DFT results

formula, system, measured, functional, resistivity at 300 K [μΩ cm]
hcp Ca, started as Cmcm, Ca (Fm-3m): resistivity 3.36 μΩ cm (electrical conductivity), PBEsol, 9
white tin (Sn), +2% biaxial strain in the (001) plane, "unstrained Sn (metallic, I41/amd): resistivity 12 μΩ cm", PBEsol, 11